DFT results

| Formula | Symmetry | Method | Calculated minimum direct band gap [eV] |
|---|---|---|---|
| RaBiO3 (radium bismuth oxide) | R-3, no. 148 | LAK | 1.45 |